Computed values

[TPSS] HfWO4 [P21, No. 4] (remark: doubtful: it includes the strain energy of another functional's geometry): formation energy from the elements = -2.55 eV atom⁻¹
[PBE+D3] HAsS3 [R-3, No. 148]: formation energy from the elements = 0.21 eV atom⁻¹